* orthorhombic ScTi₃B₆ in Amm2, No. 38: r2SCAN rigidity modulus 218 GPa, Young's modulus E 493 GPa
* Fe2TiSb in Fm-3m: r2SCAN rigidity modulus 92 GPa, Young's modulus E 230 GPa